{"compound": "cubic PdNb3", "space_group": "Pm-3n", "method": "r2SCAN meta-GGA", "near-Fermi-level density of states (DOS, window half-width ≈ 0.2 eV) [states/eV per atom]": 1.211}
{"compound": "tetragonal PbSi3", "space_group": "P-4m2", "method": "r2SCAN meta-GGA", "theoretical VBM–CBM gap [eV]": 0.00}